Calculated properties

[transition-state theory on rev-vdW-DF2//r2SCAN+rVV10] amorphous SiO₂ with 4.1 OH/nm², reaction O-H* + HfCp(NMe2)3 → O-Hf(C5H5)(NMe2)2* + HNMe2 (HfCp(NMe2)3 = (cyclopentadienyl)tris(dimethylamido)hafnium) at a full inhibitor layer of HCOOH (bound by HCOOH + OH* → CHO2* + H2O; 4.1 per nm²), less one molecule per cell,, surface cell area 1.45 nm², p = 10 Pa (remark: not checked against measurements; from a constrained structure, not a true saddle; one patch of a glass that a learned potential made; other bonds change too; the slab has a lower form; with estimated vibrations): log10 of the net rate per site in s⁻¹, ignoring competing reactions (150 °C) = 4.1, log10 of the net rate per site in s⁻¹, ignoring competing reactions (250 °C) = 4.1, log10 of the net rate per site in s⁻¹, ignoring competing reactions (350 °C) = 3.7
[transition-state theory on rev-vdW-DF2//r2SCAN+rVV10] clean Ru(0001), reaction [S]* + HfCl4 → Cl* + [S]HfCl3* at a full inhibitor layer of benzenethiol (bound by PhSH → C6H5* + S* + ½ H2; 1.9 per nm²), surface cell area 1.57 nm², p = 10 Pa (remark: not checked against measurements; an unconfirmed saddle; the product can fall back, so it assumes a further step that takes 1 s; the separated products may be too high; with estimated vibrations): log10 of the net rate per site in s⁻¹, ignoring competing reactions (150 °C) = -13.8, log10 of the net rate per site in s⁻¹, ignoring competing reactions (250 °C) = -13.7, log10 of the net rate per site in s⁻¹, ignoring competing reactions (350 °C) = -13.6
[transition-state theory on ωB97M-V//r2SCAN+rVV10] amorphous Al₂O₃ with 7.2 OH/nm², reaction nPrCOOH → C4H7O2* + H* (by O-H scission; nPrCOOH = butanoic acid), surface cell area 1.11 nm², p = 10 Pa (remark: r2SCAN+rVV10 missed its lab check on sticking probabilities; one patch of a glass that a learned potential made; the product can fall back, so it assumes a further step that takes 1 s; the slab has a lower form; with estimated vibrations): log10 of the net rate per site in s⁻¹, ignoring competing reactions (150 °C) = 0.3, log10 of the net rate per site in s⁻¹, ignoring competing reactions (250 °C) = -0.5, log10 of the net rate per site in s⁻¹, ignoring competing reactions (350 °C) = -2.7, log10 of the net rate per site in s⁻¹, ignoring competing reactions (450 °C) = -4.4
[transition-state theory on r2SCAN+rVV10] clean W(110), reaction Hf(MeCp)2Me(OMe) → C14H19HfO* + H* (by C-H scission; Hf(MeCp)2Me(OMe) = methoxo(methyl)bis(methylcyclopentadienyl)hafnium) at a full inhibitor layer of butanethiol (bound by BuSH → C4H9* + S* + ½ H2; 2.7 per nm²), surface cell area 1.48 nm², p = 10 Pa (remark: not checked against measurements; assumes that the H is carried off; with estimated vibrations): log10 of the net rate per site in s⁻¹, ignoring competing reactions (150 °C) = -8.2, log10 of the net rate per site in s⁻¹, ignoring competing reactions (250 °C) = -7.4, log10 of the net rate per site in s⁻¹, ignoring competing reactions (350 °C) = -6.9
[transition-state theory on ωB97M-V//r2SCAN+rVV10] a-Si₃N₄ with an areal density of 4.3 per nm² for NH₂ and 4.3 per nm² for NH, reaction N-H* + Ru(PhEt)(Et-chd) → N-Ru(Et-chd)(PhEt·H)* (Ru(PhEt)(Et-chd) = (1-ethyl-1,4-cyclohexadiene)(ethylbenzene)ruthenium) at a full inhibitor layer of acetic acid (bound by AcOH + NH2* → C2H3O2* + NH3; 4.3 per nm²), surface cell area 1.16 nm², p = 10 Pa (remark: not checked against measurements; crowded by its periodic images; its edge-sharing tetrahedra may be unusually reactive; one patch of a glass that a learned potential made; the product can fall back, so it assumes a further step that takes 1 s; the slab has a lower form; with estimated vibrations): log10 of the net rate per site in s⁻¹, ignoring competing reactions (150 °C) = -40.0, log10 of the net rate per site in s⁻¹, ignoring competing reactions (250 °C) = -35.3, log10 of the net rate per site in s⁻¹, ignoring competing reactions (350 °C) = -32.2
[transition-state theory on optB88-vdW//r2SCAN+rVV10] clean Cu(111), reaction CH3O3S* + H2 → MeSO3H + H* at a full inhibitor layer of methanesulfonic acid (bound by MeSO3H → CH3SO3* + ½ H2; 5.4 per nm²), surface cell area 1.48 nm², p = 10 Pa (remark: r2SCAN+rVV10 missed its lab check on layers' densities and losses; the loss may only thin the layer): log10 of the net rate per site in s⁻¹, ignoring competing reactions (150 °C) = -6.2, log10 of the net rate per site in s⁻¹, ignoring competing reactions (250 °C) = -4.6, log10 of the net rate per site in s⁻¹, ignoring competing reactions (350 °C) = -3.5, log10 of the net rate per site in s⁻¹, ignoring competing reactions (450 °C) = -2.7
[transition-state theory on rev-vdW-DF2//r2SCAN+rVV10] amorphous HfO2 with 6.7 OH per nm², reaction C4H7O2* + H* → nPrCOOH at a full inhibitor layer of butanoic acid (bound by nPrCOOH + OH* → C4H7O2* + H2O; 5.0 per nm²), 1.19 nm² cell (remark: r2SCAN+rVV10 missed its lab check on layers' densities and losses; one patch of a glass that a learned potential made; the loss may only thin the layer): log10 of the net rate per site in s⁻¹, ignoring competing reactions (150 °C) = -7.0, log10 of the net rate per site in s⁻¹, ignoring competing reactions (250 °C) = -2.0, log10 of the net rate per site in s⁻¹, ignoring competing reactions (350 °C) = 1.4, log10 of the net rate per site in s⁻¹, ignoring competing reactions (450 °C) = 3.7
[transition-state theory on r2SCAN+rVV10] TiN(111), with a full layer of O in the places of the next N, and H on one O in three, reaction O-H* + Si(nPr)(OMe)3 → O-Si(nPr)(OMe)2* + MeOH (Si(nPr)(OMe)3 = trimethoxy(propyl)silane), 0.93 nm² cell, gas at 10 Pa (remark: this method missed its lab check on sticking probabilities; includes a surface proton's move): log10 of the net rate per site in s⁻¹, ignoring competing reactions (150 °C) = -1.9, log10 of the net rate per site in s⁻¹, ignoring competing reactions (250 °C) = -2.6, log10 of the net rate per site in s⁻¹, ignoring competing reactions (350 °C) = -3.1, log10 of the net rate per site in s⁻¹, ignoring competing reactions (450 °C) = -3.5